Calculated properties

[r2SCAN+rVV10 with HSE06 band edges] Pm-3m strontium titanate (100)/F-43m zinc selenide (100), coincidence cell 2: band offset VBM(SrTiO3) − VBM(ZnSe) = -1.57 eV, band offset CBM(SrTiO3) − CBM(ZnSe) = -0.572 eV
[r2SCAN+rVV10 with HSE06 band edges] Fm-3m strontium oxide (100)/P42/mnm tin dioxide (100): band offset VBM(SrO) − VBM(SnO2) = 2.78 eV, band offset CBM(SrO) − CBM(SnO2) = 4.70 eV